Compound & Space group & Method & Volume [Å³ per atom] \\
\hline
orthorhombic TiH (titanium monohydride) & Cccm & r2SCAN & 9.8 \\